Computed values

| crystal | symmetry | case | functional | remark | result |
|---|---|---|---|---|---|
| HfO2 (amorphous, 6.7 surface OH per nm²) | - | surface Hf atom (bonded to 6 O, and to N of the adsorbate; 3.0 Å below the adsorbate-free surface's top heavy atom) beside reacted Zr(NMe2)4 (turned into C8H25N4Zr (with H from the slab, on Hf and O)), adsorbate coverage of 0.84 per nm² | r²SCAN ΔSCF on r²SCAN+rVV10 geometries | its lab check passed, but had no case like this; one small patch, and a learned potential made the glass; its calibration, in a metal, may not carry over; other products may be lower; less sure for a transition metal in a compound | Hf 4f7/2 XPS peak position on a binding-energy scale zeroed at the adsorbate-free surface's vacuum level and calibrated with one measured line 20.89 eV |
| •Si≡C_3 centre near the polar-face 4H-SiC/SiO2 interface | - | 0.8 Å into the 4H-SiC from interface 1, the Si face, (0001), of 4H-SiC against SiO2, total charge 0, reaction: Si• + HCl → Si-Cl + H | r²SCAN + harmonic transition-state theory | one path at one site in one model; the released atom ends up bonded, not free; only H's modes are counted, with one too many at the saddle; no tunnelling; not checked against measurements | ratio of reverse rate constants for H and D, kr(H)/kr(D), at 125 °C 2.7; ratio of reverse rate constants for H and D, kr(H)/kr(D), at 400 °C 1.6 |
| α-quartz silica | - | O_i-P_Si, q = 0, S = 1/2, approximately C2 symmetry | r²SCAN on HSE06 geometries | - | total spin population on the O atoms 1.02 electrons; total spin population on the P atoms -0.02 electrons; total spin population on the Si atoms 0.00 electrons |
| the reaction RhCl(PF3)2* + Al(CH3)2* → Al(CH3)2Cl* + Rh(PF3)2* on Al/Rh-terminated RhAl(110) | - | - | harmonic transition-state theory on rev-vdW-DF2 | this method missed its lab check on barriers; only an estimate, as no saddle converged | base-10 logarithm of the per-site reverse rate constant in s⁻¹ at 300 °C and unit coverages 5.7 |
| gas-phase reaction Al(OMe)3 → AlH(OMe)2 + HCHO | - | - | ωB97M(2)//PBE0-D3(BJ) | not checked against measurements; the saddle lies below the separated products | ΔH^‡(298 K), single step 197.6 kJ mol⁻¹ |
| Sr3Rh8B6 | Fmmm | structure optimized with r2SCAN, axes chosen so that c > b > a | DFT-r2SCAN | - | mean Fermi velocity vF 4.85 ×10⁵ m/s |
| bare Mo(110) | - | band of the antisymmetric C-H stretch of CH3 bonded to C (2 modes per cell) at the reacting site after the step EtSH → SEt* + H* (EtSH dissociates at a bond to H), 1.1 nm² cell | rev-vdW-DF2 | such values missed their lab check in r2SCAN+rVV10; the product may have lower forms | harmonic band position averaged over modes with intensities as weights 3006 cm^-1 |
| initially bare Ni(111), after adsorbing 19.2 S per nm² | - | 0.62 nm² cell | RPBE//r²SCAN+rVV10 | a rebuilt layer, which a real surface needn't reach; its electronic state is in doubt; r2SCAN+rVV10 missed its lab check on level shifts | work function (WF) 5.24 eV; work function change relative to the unmodified surface 0.32 eV |
| gaseous Nb(O)H⁺ | - | doublet, cation of: hydridooxoniobium | ωB97X-D3(BJ) | - | Nb–O distance 1.634 Å; Nb–H distance 1.723 Å; hydrogen–niobium–oxygen angle 100 deg |
| wurtzite gallium nitride | P63mc | F_i-F_i, charge -1, spin 1/2, about Cs symmetry, nucleus: Ga with 4 N at 1.90 to 1.97 Å, 1.9 Å from the atom with the most spin, mean of 2 alike | r²SCAN on HSE06 geometries | the isotropic part lacks core polarization; in a test radical the isotropic part was over 25% off the all-electron value | Fermi contact term for ⁶⁹Ga -90.8 MHz; axial hyperfine coupling constant b of ⁶⁹Ga (with A∥ = a + 2b) -2.37 MHz |
| one indium atom on free-standing graphene with a six-atom hole (one ring) whose 6 rim atoms are replaced by nitrogen | - | at its landing site | r²SCAN+rVV10 | this method missed its lab check | out-of-plane distance from the centre plane of the sheet 0.79 Å |
| 4H-SiC(0001) with 1 ML of H (one atop each surface Si) | - | reaction Si-H* + RuO4 → Si-(RuO4·H)*, A = 0.98 nm² per cell | HSE06-D3(BJ)//r²SCAN+rVV10 with a ωB97M-V cluster correction | not checked against measurements; on the hexagonally stacked one of this polytype's two terraces | ΔE_rxn (separated reactants → adsorbed products) -4.43 eV |
| gaseous Mg(NH2)(OiPr)⁻ | - | doublet, anion of: amido(isopropoxo)magnesium | ωB97X-D3(BJ) | - | Mg–N distance 1.951 Å; Mg–O distance 1.870 Å; nitrogen–magnesium–oxygen angle 122 deg |
| 4H-SiC (P63mc) with Ga on 2.78% of the C sites (1.3×10²¹ cm⁻³) | - | periodic array of neutral dopants, site beside 4 Si (hexagonal), at the undoped r2SCAN lattice, site symmetry 3m, no spin-orbit coupling | LAK on r²SCAN geometries | not checked against measurements; another form is close in energy, and other methods may prefer it; the valence band edge is ill-defined | calculated mean energy of the second-lowest majority-spin impurity band in the gap (above the valence band edge) 0.77 eV; calculated bottom of the second-lowest majority-spin impurity band in the gap (above the valence band edge) 0.65 eV; calculated top of the second-lowest majority-spin impurity band in the gap (above the valence band edge) 1.29 eV; filling of the second-lowest majority-spin impurity band in the gap 100 %; share on Ga of the second-lowest majority-spin impurity band in the gap 30 %; fraction of the second-lowest majority-spin in-gap impurity band localized on the neighbors of Ga 25 % |
| wurtzite cadmium selenide | - | point defect Cu_Cd | r²SCAN+rVV10 with HSE06 band edges | a further charge may be stable; this method missed its lab check | highest stable charge state 0.00 e; lowest stable defect charge state -1 e |
| free-standing monolayer TiS3 | - | - | dielectric-dependent range-separated hybrid r²SCAN | such values missed their lab check | valence band edge position relative to vacuum -6.03 eV |
| amorphous In-Ga-Zn oxide (In:Ga:Zn = 2:1:3) | - | Ga atom (bonded to 5 O; 2.45 Å from the defect) at interstitial H (charge -1; as a hydroxyl; nearest metals Ga at 2.4 Å, Zn at 2.5 Å, Zn at 2.5 Å, In at 2.5 Å and Zn at 2.6 Å) | DFT-r2SCAN | such values missed their lab check; a learned potential made the glass; it may ionize in a larger cell; metals trap two of the electrons, and in HSE06 such forms are almost never as stable as charge +1; includes a lasting rearrangement of the glass | quadrupole interaction constant C_Q of the ⁷¹Ga nucleus -24.4 MHz; EFG asymmetry parameter η 0.55 |
| a (100) superlattice of rutile TiO2 and GeO2 | - | 1 and 3 cation planes in turn, stress-free, space group P2/m, the ideal rutile cell's axes, single domain at 0 K and fixed strain | DFT-PBEsol | the same calculation in r2SCAN+rVV10 missed its lab check; undoped rutile TiO2 comes out much too soft | dielectric constant κ normal to the layers, averaged over the field range ±1 MV/cm 21.0; induced polarization perpendicular to the layers at E = 1 MV/cm 1.77 μC/cm²; out-of-plane ESD at 1 MV/cm 0.88 J/cm³ |
| gallium arsenide | F-43m | shear displacement of 1/6[11-2] across the (111) slip plane, glide set, n = 10×10²⁰ cm⁻³ | PBEsol on r²SCAN geometries | not checked against measurements | γus (normal relaxation only) 1279 mJ/m²; generalised stacking fault energy at complete slip, with relaxation restricted to the normal direction 44.0 mJ/m² |
| amorphous multicomponent oxide with In, Ga and Zn cations in a mole ratio of 2:1:1 | - | O atom (bonded to 2 In, 1 Ga and 1 Zn at 1.90 to 2.41 Å), sample 2, generated by quenching, no defect introduced | HSE06 on r²SCAN geometries | such values missed their lab check; a learned potential made the glass | oxygen-17 quadrupolar coupling C_Q 3.14 MHz |
| amorphous In-Ga oxide (In:Ga = 1:2) | - | Ga atom (neighbours O at 1.85, 1.87 and 1.89 Å; nearest metal In at 2.91 Å; 1.8 Å from the defect) with the most spin in its sphere at an O vacancy (charge +1; the missing O was bonded to 1 In and 2 Ga; nearest metals Ga at 1.8 Å, Ga at 2.0 Å, In at 2.3 Å, In at 3.3 Å and Ga at 3.5 Å) | HSE06 on r²SCAN geometries | a learned potential made the glass; it may ionize in a larger cell; this form is never the stable one in HSE06 | s-like net spin within the atom's PAW radius 0.131 electrons; p component of the local spin magnetization in the PAW sphere 0.098 electrons; net spin of d character in the atom's projector augmented-wave sphere 0.003 electrons |
| dissociative electron attachment to gas-phase CF3CH=CHCF3 giving F⁻ + CF3CHCHCF2 | - | parent molecule: (E)-1,1,1,4,4,4-hexafluoro-2-butene | B2GP-PLYP-D3(BJ)//ωB97X-D3(BJ) | not checked against measurements | thermodynamic threshold (T = 0 K) 1.40 eV |
| wurtzite ZnO containing 4.17 at.% cadmium relative to total cations | - | fully relaxed, single Zn46Cd2O48 SQS | DFT-HSE06 | this method missed its lab check | calculated band gap (counting any defect levels) 2.4 eV |
| hafnium silicate | I41/amd | point defect V_Si, minimum-energy configuration at every charge state | DFT-HSE06 | the supercell may bias an open shell's anisotropy; not checked against measurements | variation in defect formation energy with Fermi level at the top of the valence band, charge state -1, isotropic volume change of -1.5% 79 meV; variation in defect formation energy with Fermi level at the top of the valence band, charge state -1, isotropic volume change of +1.5% -112 meV; E_form(ε_biax = -2%) − E_form(ε_biax = 0), (001) plane, q = -1, EF = EV 158 meV; E_form(ε_biax = +2%) − E_form(ε_biax = 0), (001) plane, q = -1, EF = EV -301 meV; formation enthalpy change of the defect in charge state -1 with uniaxial loading along [100] to -1% strain, preferred orientation, Fermi energy at the valence-band edge 37 meV; formation enthalpy change of the defect in charge state -1 with uniaxial loading along [100] to +1% strain, preferred orientation, Fermi energy at the valence-band edge -76 meV |